[PBEsol ΔSCF on r2SCAN+rVV10 geometries] bare (10-10) face of AlN, N atom (in H3N2; bonded to H and N, and to Al of the surface) of the adsorbed product of the step N2H4 → NHNH2* + H* (N2H4 dissociates at a bond to H), coverage 1.08 per nm² (remark: its lab check passed, but had no case like this; the product may have lower forms): N 1s binding energy (referenced to the vacuum level of the adsorbate-free surface, calibrated to one measured line) = 403.68 eV, N 1s BE shift from the substrate signal = 2.33 eV
[r2SCAN ΔSCF on r2SCAN+rVV10 geometries] Cu(111) (clean surface), N atom (bonded to H, C and Si) of intact adsorbed SiH2(NHtBu)2, coverage 0.67 per nm² (remark: its lab check passed, but had no case like this): N 1s core-level binding energy relative to E_F (calibrated against one experimental peak) = 398.29 eV